First-principles data

We ran r2SCAN on an O atom (bonded to 2 Ga and 1 Zn; 2.69 Å from the defect) at an O vacancy (charge 0; the missing O was bonded to 1 In, 1 Ga and 1 Zn; nearest metals Zn at 1.7 Å, In at 2.0 Å, Ga at 2.6 Å, Zn at 3.2 Å and Ga at 3.6 Å) in a-InGaZnO (In:Ga:Zn = 1:3:2) (remark: not checked against measurements; a learned potential made the glass; with the core hole its sign may differ) and found that its ΔEB(O 1s, initial state) with respect to the pristine-film O average is 0.28 eV and its O 1s BE shift (initial state only, same atom, defective minus pristine) is 0.13 eV.